Computed values

Crystal, Space group, Functional, Heat of formation [eV/atom]
manganese orthogermanate (Mn2GeO4), "Fd-3m, no. 227", r2SCAN meta-GGA, -1.90
HgHo3N, "Cmcm, no. 63", r2SCAN meta-GGA, -1.06
GdMg8Rh, "P4/m, no. 83", r2SCAN meta-GGA, -0.11
K4Au2O, I4/mmm, HSE06 hybrid DFT, -0.56
FePSe3, "P-1, no. 2", r2SCAN+rVV10, -0.25
C2ClLu3, "P-3m1, no. 164", r2SCAN meta-GGA, -1.14
Ga2Gd3, "P4/mbm, no. 127", r2SCAN meta-GGA, -0.56
CdCs2Sn, "Cmcm, no. 63", r2SCAN+rVV10, -0.31
HfSSi, "P4/nmm, no. 129", r2SCAN+rVV10, -1.30
BaRu5P3, Cmcm, GGA-PBE, -0.47
TlFe2O4, Fd-3m, r2SCAN+U, -1.32
BiVO4, Cmcm, GGA-PBE, -1.95
CuLiTe, "P63mc, no. 186", r2SCAN+rVV10, -0.59
BrCl4Cs2Mn, "P4/mmm, no. 123", r2SCAN+U, -1.77
AlMn9, "P21, no. 4", r2SCAN meta-GGA, -0.05
Cl6CuRb2V, "C2/m, no. 12", r2SCAN+rVV10, -1.78